First-principles data

ordered Cd0.5Hg0.5O (space group P4/mmm), +2.4% biaxial strain in the (001) plane; r²SCAN; N(E) within ~0.2 eV of EF 0.127 states/eV per atom
As2 Se1 Te2 (space group R3m); PET-OMAD-S+D3(BJ) (machine-learned potential); bulk elastic modulus 60 GPa
ordered Zn0.75Mg0.25O (space group Cm); rev-vdW-DF2; V/N 12.2 Å³/atom
Al1 Ga1 In1 Sb3 (space group P3m1), +0.75% uniaxial strain along [1-100]; r²SCAN; calculated bandgap energy 0.17 eV